initially unpassivated, dimerized silicon (100) in the buckled p(2×2) structure, after adsorbing 10.2 fluorine atoms per nm², removal of one surface atom as SiF4(g), A = 1.18 nm² per surface cell by RPBE//r2SCAN+rVV10 (remark: not checked against measurements; a rebuilt layer, which a real surface needn't reach; an upper bound) → energy cost of removal at the easiest site found, with any ligands abstracted from the surface 1.65 eV